Simulation summary

Compound & Symmetry & Functional & Result \\
\hline
intermetallic LiPdPtZn & F$\bar{4}$3m & DFT (r2SCAN) & K$_{0}$ 143 GPa \\
ZrVGe (zirconium vanadium germanide) & I4/mmm & DFT-PBEsol & ΔE$_{f}$ -0.7 eV atom⁻¹ \\
Li$_{2}$TiS$_{2}$ (lithium titanium sulfide) & P$\bar{3}$m1 & DFT (r2SCAN) & computed band gap 0.5 eV \\
BeCu$_{2}$SiTe$_{4}$ & I$\bar{4}$2m & hybrid DFT (HSE06) & computed minimum direct band gap 1.06 eV \\